compound	space group	case	theory	remark	result	lab value
SnSi5C6	P3m1	-	GGA-PBEsol	-	harmonic mean of the directional hole effective masses 0.611 m0	-
Sn2ZnF6	Immm	-	GGA-PBEsol	doubtful	harmonic mean of the directional hole effective masses 3.475 m0	-
GeC	P3m1	-3% biaxial strain in the (0001) plane	r²SCAN	-	harmonic mean of the directional hole effective masses 0.455 m0; ΔE vs. the undeformed cell 36.68 meV per atom; average in-plane stress (tensile positive) -17.46 GPa	-
ordered Ba0.5Sr0.5ZrO3	Pmm2, no. 25	-	GGA-PBE	doubtful	harmonic mean of the directional hole effective masses 1.333 m0	-
ordered CuGa0.5In0.5O2	P-3m1, no. 164	-	LDA	doubtful	harmonic mean of the directional hole effective masses 2.393 m0	-
GeTiO4	P312, no. 149	-0.5% biaxial strain in the (0001) plane	r²SCAN	doubtful	harmonic mean of the directional hole effective masses 2.551 m0	-
rhombohedral InSe	-	+0.8% uniaxial strain along [11-20]	PBE+D3(BJ)	doubtful: the gap is so narrow that the bands may be inverted	harmonic mean of the directional hole effective masses 0.087 m0	unstrained InSe (γ, R3m): hole mass = 0.17 m_e (along c, photoluminescence)
InGa2AlO6	Cm	+0.8% biaxial strain in the (001) plane	PBE+D4	doubtful	harmonic mean of the directional hole effective masses 6.311 m0	-
KInBr2	P-3m1, no. 164	-	LDA	doubtful	harmonic mean of the directional hole effective masses 1.029 m0	-
ScIn2BN4	C2/m, no. 12	-	revTPSS	doubtful: the gap is so narrow that the bands may be inverted	harmonic mean of the directional hole effective masses 0.673 m0	-
ordered CuIn0.5Al0.5O2	C2/m, no. 12	-1% biaxial strain in the (010) plane	PBE+U+D3	doubtful	harmonic mean of the directional hole effective masses 2.432 m0	-
ordered In0.5Sc0.5N	P3m1, no. 156	-	SCAN	doubtful	harmonic mean of the directional hole effective masses 0.566 m0	-
PbSnO2	-	sheet	MS2	-	harmonic mean of the directional hole effective masses 3.849 m0	-
TiWO5	Pm, no. 6	-2% biaxial strain in the (001) plane	r²SCAN	-	harmonic mean of the directional hole effective masses 1.833 m0; average in-plane stress (tensile positive) -9.410 GPa	-
ordered Hg0.5Zn0.5S	P3m1, no. 156	+1% biaxial strain in the (11-20) plane	GGA-PBEsol	-	harmonic mean of the directional hole effective masses 0.150 m0; ΔE vs. the undeformed cell 1.374 meV per atom; average in-plane stress (tensile positive) 1.060 GPa	-
TiSiO4	Cmmm	+0.5% biaxial strain in the (001) plane	LDA	-	harmonic mean of the directional hole effective masses 1.738 m0; ΔE vs. the undeformed cell 0.677 meV per atom; average in-plane stress (tensile positive) 2.397 GPa	-